Computed values

According to DFT-r2SCAN, Hf2CoCuGe2 (hafnium cobalt copper germanide) [P3m1] has a mean Bader charge (Hf) of 1.58 e, a mean Bader charge (Co) of -0.79 e, a mean Bader charge (Cu) of -0.55 e and a mean Bader charge (Ge) of -0.91 e.
According to r2SCAN+U+rVV10, NH4MnPO4·H2O [Pnma] has a mean Bader charge (N) of -1.21 e, a mean Bader charge (H) of 0.55 e, a mean Bader charge (Mn) of 1.59 e, a mean Bader charge (P) of 3.86 e and a mean Bader charge (O) of -1.50 e.
At the r2SCAN+rVV10 level, Rb2CrSe2 [Ibam] shows a mean Bader charge (Rb) of 0.78 e, a mean Bader charge (Cr) of 1.01 e and a mean Bader charge (Se) of -1.29 e.
At the r2SCAN+rVV10 level, MnHf3Te8 (manganese hafnium telluride) [R-3m] shows a mean Bader charge (Mn) of 0.92 e, a mean Bader charge (Hf) of 1.81 e and a mean Bader charge (Te) of -0.79 e.
At the r2SCAN+rVV10 level, C8H11NO7 [P-1] shows a mean Bader charge (C) of 0.56 e, a mean Bader charge (H) of 0.49 e, a mean Bader charge (O) of -1.24 e and a mean Bader charge (N) of -1.20 e.
At the DFT-r2SCAN level, Nb2IrPd intermetallic [P4/mmm] shows a mean Bader charge (Nb) of 1.07 e, a mean Bader charge (Ir) of -1.31 e and a mean Bader charge (Pd) of -0.83 e.
According to DFT-r2SCAN, HfNiB4 [Pbam] has a mean Bader charge (Hf) of 1.94 e, a mean Bader charge (Ni) of 0.23 e and a mean Bader charge (B) of -0.54 e.
At the DFT-r2SCAN level, Ba5Mg19Si12 (barium magnesium silicide) [P-62m] shows a mean Bader charge (Ba) of 1.19 e, a mean Bader charge (Mg) of 1.51 e and a mean Bader charge (Si) of -2.89 e.
According to DFT-r2SCAN, FeCo4Ni4 [I4/mmm] has a mean Bader charge (Fe) of 0.38 e, a mean Bader charge (Co) of 0.06 e and a mean Bader charge (Ni) of -0.16 e.
At the DFT-r2SCAN level, CaIr2Si2 [I4/mmm] shows a mean Bader charge (Ca) of 1.42 e, a mean Bader charge (Ir) of -1.57 e and a mean Bader charge (Si) of 0.86 e.
According to r2SCAN+rVV10, EuGeBr4 [C2] has a mean Bader charge (Eu) of 1.53 e, a mean Bader charge (Ge) of 0.99 e and a mean Bader charge (Br) of -0.63 e.
According to DFT-r2SCAN, Ir4GeSi3 [Pm] has a mean Bader charge (Ir) of -1.12 e, a mean Bader charge (Ge) of 0.59 e and a mean Bader charge (Si) of 1.30 e.
According to r2SCAN+rVV10, BaSc2Se4 (barium scandium selenide) [Pnma] has a mean Bader charge (Ba) of 1.43 e, a mean Bader charge (Sc) of 1.82 e and a mean Bader charge (Se) of -1.27 e.
According to DFT-r2SCAN, AlOF [P2_1/c] has a mean Bader charge (Al) of 2.60 e, a mean Bader charge (O) of -1.70 e and a mean Bader charge (F) of -0.91 e.
According to r2SCAN+rVV10, C5H7N3S [P2_1/c] has a mean Bader charge (C) of 0.62 e, a mean Bader charge (H) of 0.12 e, a mean Bader charge (N) of -1.37 e and a mean Bader charge (S) of 0.16 e.
At the r2SCAN+U level, CsMnGa2(PO4)3·2H2O [C2/c] shows a mean Bader charge (Cs) of 0.91 e, a mean Bader charge (Mn) of 1.61 e, a mean Bader charge (Ga) of 2.09 e, a mean Bader charge (H) of 0.63 e, a mean Bader charge (P) of 3.89 e and a mean Bader charge (O) of -1.49 e.